Computed values

r2SCAN + SOC run on ZrF4 in P21/c, holes (remark: The holes are so heavy that they may hop rather than move in bands, which the calculation assumes) finished: thermopower S with 1e+18 carriers/cm³ at 900 K = 917 uV/K, thermopower S with 1e+19 carriers/cm³ at 900 K = 719 uV/K, thermopower S with 1e+20 carriers/cm³ at 900 K = 521 uV/K, thermopower S with 1e+21 carriers/cm³ at 900 K = 322 uV/K
DFT (r2SCAN) run on monoclinic ordered Sr₀.₅Ca₀.₅O₂ in C2 finished: n for E ∥ (θ = 61° from z, φ = 0° from x) = 1.698, refractive index n_b (E ∥ b) = 1.741, refractive index for light polarized along the c axis = 1.870